Calculated properties

Calculations on SiH<sub>3</sub> adsorbed at 2.4 (CH<sub>3</sub>)<sub>3</sub>CN nm⁻² precoverage on the Si-terminated tetragonal MoSi<sub>2</sub>(112) surface (lateral cell area: 1.65 nm²) with rev-vdW-DF2 yield a total net Bader charge summed over the adsorbate atoms of -0.11 e, a change in work function due to adsorption of 0.10 eV and a harmonic ν<sub>max</sub> of the adsorbate of 2211 cm^-1.